First-principles data

A C atom (bonded to 3 H and C; one of 6 alike) of gaseous triisobutylaluminium (Al(iBu)3) (isolated, in vacuum) was studied in PBEsol ΔSCF on r²SCAN+rVV10 geometries (remark: its lab check passed, but lacked some of these elements), where its core-level C 1s binding energy (from the vacuum level, calibrated to one measured line) equals 290.15 eV and its core-level C 1s binding-energy shift (relative to C bonded to 4 H in gaseous CH4) equals -0.69 eV. Within RPBE ΔSCF on r²SCAN+rVV10 geometries, a C atom (bonded to 3 F and C) of intact adsorbed CF3COOH on Ru(0001) with a quarter monolayer of atomic oxygen adsorbed at hcp hollows in a (2×2) arrangement (adsorbate coverage of 0.99 per nm²) (remark: its lab check passed, but had no case like this) is found to have a core-level C 1s binding energy (from the Fermi level, calibrated to one measured line) of 291.87 eV. A C atom (in C6H10; bonded to 2 C, and to Cl of the surface) of reacted 3-hexyne (turned into C6H10Cl (with Cl from the slab, on Si)) on Cl/Si(100)-(2×1) (1 ML, one Cl per dimer atom) (adsorbate coverage of 0.85 per nm²) was studied in r²SCAN ΔSCF on r²SCAN+rVV10 geometries (remark: other products may be lower), where its core-level C 1s binding energy (from the vacuum level of the adsorbate-free surface, calibrated to one measured line) equals 290.77 eV. Within PBEsol ΔSCF on r²SCAN+rVV10 geometries, a C atom (bonded to 2 H, C and Zn; one of 2 alike) of gaseous diethylzinc (ZnEt2) (isolated, in vacuum) (remark: its lab check passed, but lacked some of these elements) is found to have a core-level C 1s binding energy (from the vacuum level, calibrated to one measured line) of 289.62 eV and a core-level C 1s binding-energy shift (relative to C bonded to 4 H in gaseous CH4) of -1.22 eV. Within r²SCAN ΔSCF on r²SCAN+rVV10 geometries, a C atom (bonded to H and 2 C; C-C 1.35 to 1.46 Å; the higher in binding energy of 2 such) of gaseous 1-ethylcyclopentadiene (EtCpH) (isolated, in vacuum) is found to have a core-level C 1s binding energy (from the vacuum level, calibrated to one measured line) of 290.08 eV, a core-level C 1s binding-energy shift (relative to C bonded to 4 H in gaseous CH4) of -0.77 eV, an initial-state part of the C 1s shift (relative to C bonded to 4 H in gaseous CH4) of 0.39 eV and a final-state (screening) part of the C 1s shift (relative to C bonded to 4 H in gaseous CH4) of -1.16 eV. A C atom (bonded to 3 H and C) of intact adsorbed EtSH on bare Cu(111) (coverage 1.14 per nm²) was studied in PBEsol ΔSCF on r²SCAN+rVV10 geometries (remark: its lab check passed, but had no case like this; the hole is probably overscreened in this small cell), where its core-level C 1s binding energy (from the Fermi level, calibrated to one measured line) equals 285.02 eV. Within HSE06 ΔSCF on r²SCAN+rVV10 geometries, a C atom (in a molecule with no bond to the surface; bonded to H and 2 N; C-N 1.32 to 1.36 Å) of intact adsorbed 1,2,4-triazole on α-cristobalite SiO<sub>2</sub>(101) surface with 4.9 single silanol groups per nm² (adsorbate coverage of 0.61 per nm²) (remark: its lab check passed, but had no case like this) is found to have a core-level C 1s binding energy (from the vacuum level of the adsorbate-free surface, calibrated to one measured line) of 292.63 eV. A C atom (in C5H9O2; bonded to 4 C) of reacted tBuCOOH (split into C5H9O2 (on Hf) and H (on O)) on a-HfO<sub>2</sub> (6.7 OH/nm²) (adsorbate coverage of 0.84 per nm²) was studied in HSE06 ΔSCF on r²SCAN+rVV10 geometries (remark: its lab check passed, but had no case like this; one small patch, and a learned potential made the glass; other products may be lower), where its core-level C 1s binding energy (from the vacuum level of the adsorbate-free surface, calibrated to one measured line) equals 290.36 eV. Within r²SCAN ΔSCF on r²SCAN+rVV10 geometries, a C atom (in CO; bonded to O, and to N and Si of the surface) of reacted CO (inserted into a surface Si-N bond) on amorphous Si<sub>3</sub>N<sub>4</sub> with NH<sub>2</sub> and NH surface densities of 4.3 and 4.3 nm⁻², respectively (adsorbate coverage of 0.86 per nm²) (remark: its lab check passed, but had no case like this; one small patch, and a learned potential made the glass; the surface is metastable, as it has a lower form; other products may be lower; less sure, as electrons probably drifted into a level that the hole pulls down) is found to have a core-level C 1s binding energy (from the vacuum level of the adsorbate-free surface, calibrated to one measured line) of 290.54 eV. Within RPBE ΔSCF on r²SCAN+rVV10 geometries, a C atom (bonded to 3 H and Pt; C-Pt 2.03 Å; one of 2 alike) of intact adsorbed Pt(MeCp)Me3 on clean Ir(111) (adsorbate coverage of 0.98 per nm²) (remark: its lab check passed, but had no case like this; a charge-transfer final state, so the main line may lie higher) is found to have a core-level C 1s binding energy (from the Fermi level, calibrated to one measured line) of 284.36 eV. Within RPBE ΔSCF on r²SCAN+rVV10 geometries, a C atom (bonded to 2 H, N and C; one of 4 alike) of gaseous tetrakis(ethylmethylamido)hafnium (Hf(NEtMe)4) (isolated molecule) (remark: its lab check passed, but lacked some of these elements) is found to have a core-level C 1s binding energy (from the vacuum level, calibrated to one measured line) of 290.74 eV and a core-level C 1s binding-energy shift (relative to C bonded to 4 H in gaseous CH4) of -0.10 eV. A C atom (in C4H11NSi; bonded to 3 H and C; C-C 1.52 Å) of reacted SiH3(NEt2) (split into C4H11NSi (on Al and Ru) and 2 × H (on Ru)) on pristine RuAl(110) (adsorbate coverage of 1.00 per nm²) was studied in RPBE ΔSCF on r²SCAN+rVV10 geometries (remark: its lab check passed, but had no case like this; other products may be lower; the hole is probably overscreened in this small cell; a charge-transfer final state, so the main line may lie higher), where its core-level C 1s binding energy (from the Fermi level, calibrated to one measured line) equals 285.35 eV. A C atom (bonded to H, N and C, and to Mo of the surface; one of 2 alike) of intact adsorbed imidazole on clean Mo(110) (adsorbate coverage of 0.89 per nm²) was studied in RPBE ΔSCF on r²SCAN+rVV10 geometries (remark: its lab check passed, but had no case like this), where its core-level C 1s binding energy (from the Fermi level, calibrated to one measured line) equals 284.69 eV. Within PBEsol ΔSCF on r²SCAN+rVV10 geometries, a C atom (bonded to 3 H and C; one of 2 alike) of gaseous butane (isolated molecule) is found to have a core-level C 1s binding energy (from the vacuum level, calibrated to one measured line) of 290.51 eV and a core-level C 1s binding-energy shift (relative to C bonded to 4 H in gaseous CH4) of -0.33 eV. Within RPBE ΔSCF on r²SCAN+rVV10 geometries, a C atom (bonded to 3 H and C; one of 2 alike) of gaseous chlorodiethylaluminium (AlEt2Cl) (isolated, in vacuum) (remark: its lab check passed, but lacked some of these elements) is found to have a core-level C 1s binding energy (from the vacuum level, calibrated to one measured line) of 290.48 eV and a core-level C 1s binding-energy shift (relative to C bonded to 4 H in gaseous CH4) of -0.36 eV. A C atom (bonded to 3 H and N; one of 4 alike) of intact adsorbed SiMe2(NMe2)2 on clean Co(0001) (adsorbate coverage of 1.19 per nm²) was studied in r²SCAN ΔSCF on r²SCAN+rVV10 geometries (remark: its lab check passed, but had no case like this; the hole is probably overscreened in this small cell), where its core-level C 1s binding energy (from the Fermi level, calibrated to one measured line) equals 285.83 eV.